Task: estimate the rev-vdW-DF2 result for an ordered monolayer of the thiol C10H5F17S (R-SH → RS* + H*, R = 1H,1H,2H,2H-perfluorodecyl, H* on a surface anion) on bare tetragonal SrTiO3(001), TiO2-ended (coverage 2.2 molecules nm⁻², 2 per surface cell) (remark: this kind of calculation missed its lab check; such changes were mostly too negative).
Answer: change in work function on coating (the step in the vacuum level, with no band bending) 0.61 eV